DFT results

1. CoNi5Zn4 (P4/mmm): r2SCAN meta-GGA unscreened Drude plasma energy 5.44 eV, minimum unscreened plasma energy over polarizations 5.21 eV, lowest plasmon energy 11.53 eV, plasmonic FOM (−Re ε/Im ε) at 633 nm 0.60, solar absorptivity of the opaque material 33 %, VLT (10 nm film) 29 %
2. Y₂NiPt₂ (Immm): r2SCAN meta-GGA volume-normalised absorption cross-section of a small spherical particle in water over 400–700 nm 18 μm²/μm³, volume-normalised absorption cross-section of a small spherical particle in water over 700–1350 nm 5.4 μm²/μm³
3. C₈H₁₄ (P2₁/c): r2SCAN meta-GGA r²SCAN energy gap without spin-orbit interaction 4.90 eV
4. SrMgCu2H6 (C2/c): HSE06 hybrid DFT computed VBM–CBM gap 2.36 eV
5. Rb4HgBi2 (R-3m): r2SCAN shifted to the HSE06 gap+SOC computed excess of the optical onset over the energy gap 0.58 eV, photon energy at which the direct absorption coefficient reaches 10 μm⁻¹ 1.67 eV, direct-transition absorption coefficient α(589 nm) 12 per μm, limiting efficiency of a 0.5-micrometre-thick solar cell based on the direct absorption spectrum 11.7 %
6. Hf₂ZrZn₃ (P4/mmm): r2SCAN meta-GGA average Bader volume per Hf atom 16.7 Å3, average Bader volume per Zr atom 16.8 Å3, average Bader volume per Zn atom 19.0 Å3
7. Ba₂Cu₃ZnGe₄ (P-4m2): r2SCAN meta-GGA volume-normalised absorption cross-section of a small spherical particle in water over 400–700 nm 20 μm²/μm³, volume-normalised absorption cross-section of a small spherical particle in water over 700–1350 nm 8.1 μm²/μm³
8. ZrW₄O₁₂ (I4/mmm): HSE06 hybrid DFT magnitude of the largest W magnetic moment within atomic spheres 0.36 Bohr magnetons
9. Ag₄Au₅ (I4/mmm): r2SCAN meta-GGA atomic volume 17.5 A^3/atom
10. Sc₂TiIn₃ (Cmmm): r2SCAN meta-GGA orbital-resolved DOS at EF for Sc 3d (eV⁻¹ per Sc atom) 0.62, orbital-resolved DOS at EF for Ti 3d (eV⁻¹ per Ti atom) 0.72, orbital-resolved DOS at EF for In 5s (eV⁻¹ per In atom) 0.020, orbital-resolved DOS at EF for In 5p (eV⁻¹ per In atom) 0.14
11. CsPa(AsO₄)₂ (P-3m1): r2SCAN+SOC spin-orbit-induced spin splitting in the valence band 0.00 meV, valence-band spin-splitting coefficient α 0.00 eV Å, conduction-band spin splitting Δc 0.00 meV, spin-splitting strength α in the conduction band 0.00 eV Å
12. Rh₇Al (Fm-3m): r2SCAN meta-GGA average Bader volume per Rh atom 14.9 Å3, average Bader volume per Al atom 5.2 Å3
13. BaZr(IO₃)₆ (P-1): r2SCAN meta-GGA magnitude of e²qQ/h at the Zr site 9.15 MHz, highest-frequency Zr NQR line 2.46 MHz
14. CsKTl2Cl4 (P2/m): r2SCAN+rVV10 conduction-band density-of-states effective mass 0.52 mₑ, NC (300 K) 9.4e+18 per cm³, energy separation to the next conduction band 0.57 eV, mh* 1.8 mₑ, effective hole mass for density of states calculations 2.1 mₑ, hole effective density of states (Nv) at room temperature 7.6e+19 per cm³
15. CuPdGaO4 (Imma): r2SCAN meta-GGA atomic volume 10.8 A^3/atom
16. CaYAl₃O₇ (Cmm2): r2SCAN meta-GGA me* 0.51 mₑ
17. Cs2SrVCl6 (Fm-3m): HSE06 hybrid DFT computed lowest direct bandgap 4.31 eV
18. Ba4In2Se2S5 (P4/mbm): r2SCAN+rVV10 shifted to the HSE06 gap photon energy at which the direct absorption coefficient reaches 1 μm⁻¹ 3.24 eV, computed excess of the optical onset over the energy gap 0.10 eV, photon energy at which the direct absorption coefficient reaches 10 μm⁻¹ 3.84 eV, direct-transition absorption coefficient α(589 nm) 0.00 per μm, limiting efficiency of a 0.5-micrometre-thick solar cell based on the direct absorption spectrum 2.5 %
19. Ca₇Sn₃N₂ (Cmmm): r2SCAN meta-GGA D(EF) with spin-orbit interaction 0.08 per eV per atom
20. RbAlS₃ (Cc): r2SCAN+rVV10 enthalpy of formation -1.18 eV/atom
21. La₈CuAg₂ (C2/m): r2SCAN meta-GGA L* (CIELAB colour) 86, a* -1, b* (CIELAB color) 5, C* (CIELAB color) 5
22. HfPd₇ (I4/mmm): r2SCAN meta-GGA minimum hafnium–palladium bond distance d_min 2.78 Å, dNN(Pd–Pd) 2.78 Å
23. AgGaSeS (I212121): r2SCAN shifted to the HSE06 gap computed excess of the optical onset over the energy gap 0.14 eV, photon energy at which the direct absorption coefficient reaches 10 μm⁻¹ 3.15 eV, direct-transition absorption coefficient α(589 nm) 2.0 per μm, limiting efficiency of a 0.5-micrometre-thick solar cell based on the direct absorption spectrum 21.9 %
24. Ca₂Zn₂Sn (Cmmm): r2SCAN meta-GGA average net Bader charge per Ca atom 1.33 e, average net Bader charge per Zn atom -0.65 e, average net Bader charge per Sn atom -1.37 e
25. KHg2RhF8 (P2/m): HSE06 hybrid DFT computed lowest direct bandgap 2.60 eV, computed energy gap including spin-orbit interaction 2.53 eV, computed minimum direct band gap with spin-orbit coupling 2.55 eV
26. SrGeP2 (C2/c): r2SCAN meta-GGA effective mass of holes normal to the (100) plane 1.2 mₑ, mh* along b 1.4 mₑ, hole effective mass along [001] 3.3 mₑ
27. K₅AuP₂ (P6₃/mmc): r2SCAN+rVV10 energy above the convex hull 0.0 meV/atom, crystal binding energy relative to isolated atoms 2.43 eV/atom, crystal density 2.98 g/cc, SOC-corrected formation energy -0.491 eV/atom
28. La₂Ir₄GeAs₃ (P-4m2): r2SCAN meta-GGA D(EF) with spin-orbit interaction 0.52 per eV per atom
29. Sc₅RhAu₄ (P4/mmm): r2SCAN meta-GGA imaginary part of the dielectric constant due to interband transitions at 0.5 eV 61, imaginary part of the dielectric constant due to interband transitions at 0.75 eV 22, imaginary part of the dielectric constant due to interband transitions at 1 eV 13, imaginary part of the dielectric constant due to interband transitions at 1.25 eV 7.8, imaginary part of the dielectric constant due to interband transitions at 1.5 eV 6.5, imaginary part of the dielectric constant due to interband transitions at 2 eV 5.1
30. Sr2Au2BiSb (P-6m2): r2SCAN+rVV10 D(EF) 0.034 per eV per atom
31. CsAl₃P₆O₂₀ (Aea2): r2SCAN meta-GGA me* 0.53 mₑ
32. ordered Cs₀.₅K₁.₅UTe₃ (C2/m): r2SCAN+rVV10 D(EF) 0.18 per eV per atom